Calculated properties

r2SCAN predicts that the neutral point defect v_Se in a sheet of PdPtTe3Se (24-atom cell) (remark: doubtful) has a work function Φ of 5.48 eV.

HSE06 gives a (10-10)-oriented Cu5Au surface [P-62m] (15.6 Å film) a work function Φ of 4.29 eV.

r2SCAN gives the (101) surface of Nb4VGa3 [I4/mcm] (4.4 Å film) a work function Φ of 3.92 eV.

HSE06 predicts that a (100)-oriented TiLaGe surface [P4/nmm] (10.3 Å film) (remark: doubtful) has a work function Φ of 3.08 eV.

PBEsol gives a (10-11)-oriented film of NiFe4 (about 8 Å thick ({733} on the underlying cubic axes), with Ru for the outermost Fe) a work function Φ of 4.73 eV.

PBEsol predicts that a (100) film of ZrIrSi (about 13 Å thick) has a work function Φ of 4.83 eV.

r²SCAN+SOC gives a (010)-oriented Hf2YCa3As6 surface [C2/m] (11.9 Å film) a work function Φ of 4.65 eV.

r2SCAN predicts that a (001)-oriented film of Al4MoTi (about 12 Å thick ({001} on the underlying tetragonal axes), with Ni for the outermost Ti) has a work function Φ of 4.22 eV.